{"compound": "monoclinic HfO2", "space_group": "P21/c", "system": "interstitial Ni, charge +1, spin 1/2, about Ci symmetry, nucleus: O with 4 Hf at 2.14 to 2.28 Å, 2.68 Å from the atom with the most spin, mean of 2 alike", "method": "r²SCAN on HSE06 geometries", "remark": "in a test radical the isotropic part was over 25% off the all-electron value", "isotropic ¹⁷O hyperfine constant A_iso [MHz]": 4.69, "¹⁷O dipolar hyperfine coupling T (A∥ = a_iso + 2T) [MHz]": -0.18}
{"compound": "low quartz (SiO2)", "system": "B–F defect pair (B_Si–F_i), charge -1, spin 1/2, about C1 symmetry, nucleus: O with 2 Si at 1.66 to 1.84 Å, part of the defect and with the most spin", "method": "HSE06", "isotropic ¹⁷O hyperfine constant A_iso [MHz]": -10.6, "¹⁷O dipolar hyperfine coupling T (A∥ = a_iso + 2T) [MHz]": -86.7, "local spin population from Voronoi analysis [electrons]": 0.512, "net s-electron spin within the atom's projector augmented-wave sphere [electrons]": 0.006, "p contribution to the site's PAW-sphere spin magnetisation [electrons]": 0.442}
{"compound": "alpha-Al2O3", "space_group": "R-3c", "system": "F on O's site next to a vacancy of Al, charge 0, spin 1, about C1 symmetry, nucleus: O with 4 Al at 1.86 to 2.07 Å, 2.29 Å from the atom with the most spin", "method": "PBEsol on HSE06 geometries", "isotropic ¹⁷O hyperfine constant A_iso [MHz]": -11.8, "¹⁷O dipolar hyperfine coupling T (A∥ = a_iso + 2T) [MHz]": -12.4, "¹⁷O C_Q [MHz]": 3.25, "local spin population from Voronoi analysis [electrons]": 0.152}